Computed values

r2SCAN predicts that MgAg6Sb (space group P4/mmm) has an Ag 4d orbital occupancy per atom of 9.9, an occupied Ag 4d band center relative to the Fermi level of -5.01 eV, a Sb 5s orbital occupancy per atom of 1.8, an occupied Sb 5s band center relative to the Fermi level of -9.44 eV, a Sb 5p orbital occupancy per atom of 4.0 and an occupied Sb 5p band center relative to the Fermi level of -3.51 eV.
r2SCAN gives Y8C4Bi (space group C2/m) a plasma energy of 1.98 eV, a root mean square (RMS) electron velocity on the Fermi surface of 3.01 ×10⁵ m/s, a figure of merit ρ0λ of 45.2 ×10⁻¹⁶ Ω m², a minimum unscreened plasma frequency of 1.40 eV, a Drude plasma energy (maximum over directions) of 2.77 eV and an electrical resistivity times electron mean free path (ρ·λ) for transport along the best axis of 26.5 ×10⁻¹⁶ Ω m².
r2SCAN predicts that the 57Fe Mössbauer spectrum of Ti2Fe2CoIrAl2 (space group P-4m2) has a ⟨δ⟩ relative to α-Fe of 0.15 mm/s.
r2SCAN gives Ir4MnLa2Si3 (space group P-4m2) a ρλ figure of merit along the worst transport axis of 36.2 ×10⁻¹⁶ Ω m².